Calculated properties

## Sr2CuTaO6 (I4/m)
r2SCAN+U results
density: 7.02 g/cm³

## Sr3RuO5 (P4/mmm), (001) surface
r²SCAN results
surface energy: 0.8 J/m2